Calculated properties

We ran rev-vdW-DF2//r2SCAN+rVV10 on the removal of one surface atom as SiF(g) on initially bare Si(100), with buckled dimers (p(2×2)), after adsorbing 0.8 HF per nm² (1.18 nm² cell) (remark: not checked against measurements; an upper bound) and found that its removal energy (at the easiest site found, with any ligands taken from the surface) is 5.61 eV.
When the metal with the most spin at an O vacancy (charge +1) in InGaZnO4 in the amorphous state is calculated with HSE06 on r2SCAN geometries (remark: not checked against measurements; a learned potential made the glass; this method's Ga and In couplings were 30 to 70% too small in two measured radicals; the isotropic part lacks core polarization; such forms are almost never the stable ones; some sites may ionize in a larger cell; some sites ionize in HSE06), the isotropic ⁶⁹Ga hyperfine coupling (mean over 25 sites where that is Ga) is 1767 MHz, the isotropic ⁶⁹Ga hyperfine coupling (lowest of 25 sites where that is Ga) is 809 MHz, the isotropic ⁶⁹Ga hyperfine coupling (highest of 25 sites where that is Ga) is 4657 MHz and the scatter (1σ) of the isotropic ⁶⁹Ga hyperfine coupling (over 25 sites where that is Ga) is 772 MHz.
We ran rev-vdW-DF2//r2SCAN+rVV10 on the reaction O(surface) + 2 HCl(g) → 2 Cl(surface) + H2O(g) on rutile TiO2 with 0.9 substitutions per nm² (2 Cl for one O) on its originally clean (110) facet (1.15 nm² cell) (remark: not checked against measurements; a rebuilt layer, which a real surface needn't reach; sensitive to the slab's thickness) and found that its mean reaction energy (from zero up to this coverage) is -1.17 eV.
When atomic fluorine adsorbed on iridium (211) with hydrogen preadsorbed at 5.5 atoms/nm² (1.09 nm² cell) is calculated with optB88-vdW//rev-vdW-DF2 (remark: the same calculation in rev-vdW-DF2 missed its lab check on clean surfaces), the adsorption energy (negative if bound) is -3.61 eV and the change in adsorption energy from the clean surface (positive if weaker) is 0.61 eV.